DFT results

monoclinic copper germanium selenide (Cu2GeSe3) (#9), (0 1 0) surface, d_slab = 17.6 Å | SCAN (remark: doubtful: it includes the strain energy of another functional's geometry) | surface energy 0.42 J/m2
tetragonal manganese monosulfide (MnS) (#119), neutral vacant S site, +2% biaxial strain in the (001) plane, 32-atom supercell | GGA-PBE | net spin magnetisation per cell 0.000 Bohr magnetons | maximum atom-resolved spin moment 4.151 Bohr magnetons
trigonal Al3NPAs (#156) | GGA-PBEsol | shear modulus (VRH average) 37.80 GPa | Young's modulus E in the Hill approximation 100.0 GPa | elastic stiffness coefficient c11 137.1 GPa | elastic stiffness coefficient c12 70.98 GPa | elastic stiffness coefficient c13 58.19 GPa | elastic stiffness coefficient c33 207.3 GPa
orthorhombic TaTi3Si4 (#47), substitutional Zr on the Ta site, substituted fraction x = 1/4 | r²SCAN | energy of substitution -0.45 eV
tetragonal RuCuAl4 (#97) | r²SCAN | unit-cell edge length a 5.940 Å | cell parameter along the c axis 5.153 Å | density 4.979 g/cm³ | nearest-neighbor distance averaged over all atoms 2.537 Å | minimum atomic pair distance r_min 2.537 Å
rhombohedral BiRuO3(11-20) (#161), d_slab = 11.6 Å | GGA-PBE | work function φ 4.66 eV
CsCl-type IrAl | LDA (remark: doubtful) | electronic density of states near the Fermi level (within about 0.4 eV) 0.250 states/eV per atom
rhombohedral In4AlAs2Sb3(11-20) (#160), d_slab = 4.5 Å | GGA-PBEsol | EA 3.80 eV
gamma-tin(IV) nitride, neutral vacant Sn site (6-fold site), 28-atom host supercell | GGA-PBE | average displacement of first-nearest-neighbor atoms away from the defect site 0.159 Å | maximum host-atom displacement 0.169 Å
triclinic KNaBaSnO4 (#2) | MACE-MPA-0 (machine-learned potential) | ΔHf -1.89 eV atom⁻¹
Ti2HfCN2 (I4/mmm), (110) surface, 8.8 Å film | GGA-PBEsol | nearest-neighbor distance averaged over all atoms 2.069 Å | separation of the film's two opposite outermost atomic planes 6.766 Å | minimum atomic pair distance r_min 1.960 Å
sudburyite (palladium antimonide), substitutional Zn on the Pd site, substituted fraction x = 1/16 | optB86b-vdW (remark: doubtful: it includes the strain energy of another functional's geometry) | energy of substitution 0.80 eV
monoclinic TiVSi4(0 1 0) (#11), d_slab = 3.6 Å | PET-OMat-S (machine-learned potential) | surface energy 1.62 J/m2
orthorhombic LiCr3O8 (#58), substitutional Be on the Li site, substituted fraction x = 1/4 | r2SCAN+rVV10 (remark: not the ground state) | net spin magnetisation per cell 13 Bohr magnetons | maximum atom-resolved spin moment 2.290 Bohr magnetons
In2Ga4PSb4As (Pm) | SevenNet-l3i5 (machine-learned potential) | volume per atom 29.0 Å3/atom
Hg4ZnCdTe6 (C2) | PET-OMAD-S (machine-learned potential) | isotropic aggregate VS 1.263 km/s | elastic Debye temperature θD 136.6 K